compound, space group, theory, E_surf for the lowest-energy termination of the most easily formed face [J/m2], work function Φ for the most stable facet and termination [eV]
RuOs, "P6̄m2, No. 187", DFT (r2SCAN), 2.80, 4.89